Simulation summary

1. ilmenite-type ZnGeO3 (R-3), (11-20) surface, 10.1 Å film: PBE average nearest-neighbor distance 1.893 Å, slab thickness d between the centres of the outermost atoms 9.780 Å, shortest interatomic distance 1.774 Å
2. Li2ClF (P4/mmm), (110) surface, 9.5 Å film: PBE (remark: doubtful: the cells may differ in a second way, such as a distortion that only some of them made, so their differences needn't come from the stated change) average nearest-neighbor distance 2.092 Å, slab thickness d between the centres of the outermost atoms 8.341 Å, shortest interatomic distance 1.810 Å